First-principles data

HSE06 run on NbW4Mo (P3m1) (remark: doubtful: it includes the strain energy of another functional's geometry) finished: formation enthalpy = 0.0 eV/atom
HSE06+D3(BJ) run on WMoNbSe6 (Cm) (remark: doubtful: it includes the strain energy of another functional's geometry) finished: formation enthalpy = -0.8 eV/atom
SOGGA run on AuZrGe2 (P4/nmm) (remark: doubtful: it includes the strain energy of another functional's geometry) finished: formation enthalpy = -0.6 eV/atom
PET-MAD-S 1.6 (machine-learned potential) run on AlRu3NbTi (Amm2) finished: formation enthalpy = -0.7 eV/atom
r2SCAN+D4 run on Bi2Sb4SeTe8 (C2/m) (remark: doubtful: it includes the strain energy of another functional's geometry) finished: formation enthalpy = -0.2 eV/atom
HSE06 run on Al4Ga3InSb4As4 (P1) finished: formation enthalpy = -0.4 eV/atom
TM run on SbVO4 (I41/a) finished: formation enthalpy = -1.9 eV/atom
vdW-DF3-opt2 run on Pd2Pt2Ca2P3 (I-4m2) (remark: doubtful: it includes the strain energy of another functional's geometry) finished: formation enthalpy = -1.0 eV/atom